## Sc5TiN6 (C2/m)
r2SCAN results
formation energy: -2.15 eV/atom

## MoZn7 (Fm-3m)
r2SCAN results
mean atomic volume: 14.3 A^3/atom

## copper(I) hexafluoroantimonate (Fm-3m)
r2SCAN results
G: 16 GPa
modulus of elasticity: 45 GPa

## HfTaRu2 (Fm-3m)
r2SCAN results
remark: the magnetic order is undecided
largest atomic magnetic moment: 0.20 Bohr magnetons
μ_0M_s: 0.06 T
absolute spin polarisation at the Fermi level: 41 %
energetic preference for ferromagnetism over the lowest-lying alternative ordering: 0.3 meV per magnetic atom

## Y7ScIn8Te16 (R-3m)
HSEsol results
mean atomic volume: 32.2 A^3/atom

## ThCu2Zn9 (I41/amd)
r2SCAN results
net spin moment: 0.00 Bohr magnetons per atom

## LaPd2Au (P4/mmm)
r2SCAN results
formation energy: -0.74 eV/atom

## NiSnO3 (R-3)
r2SCAN+U results
mean atomic volume: 11.2 A^3/atom

## Hf5TaC4 (C2/m)
r2SCAN results
bulk elastic modulus: 194 GPa

## ZrCu4Ag (F-43m), (331) surface
PBEsol results
specific surface energy: 2.01 J m⁻²

## (104) MnMoN2 surface (Pbcm)
r2SCAN results
specific surface energy: 2.28 J m⁻²

## Sc5Sb4S (I4/mmm)
r2SCAN results
bulk elastic modulus: 73 GPa

## FeNiCuGe2 (P3m1), (10-11) surface
r2SCAN results
specific surface energy: 1.32 J m⁻²

## NaGdI4 (P2/c)
an estimate of Ce³⁺'s light (r2SCAN+U ΔSCF and a learned potential's force constants, scaled to measurement) results
estimated photon energy of 5d → 4f emission from trivalent cerium: 3.05 eV

## La3Ni3Bi (P63/m)
r2SCAN+rVV10 results
theoretical density: 7.84 g/cc
energy relative to the most stable decomposition products: 19 meV atom⁻¹
atomization energy per atom: 4.83 eV/atom
density of states at the Fermi level: 0.47 per eV per atom

## Sr3Cu2Sc2O5S2 (I4/mmm)
r2SCAN+rVV10 results
weighted surface energy γ̄ (Wulff shape): 1.05 J m⁻²
relative area of the most exposed facet family in the Wulff construction: 51 %
equilibrium crystal shape (ECS) flatness: 1.19
elongation of the equilibrium crystal habit: 1
sphericity Ψ of the equilibrium particle shape: 0.92
ΔEf (5 nm particle): -2.571 eV/atom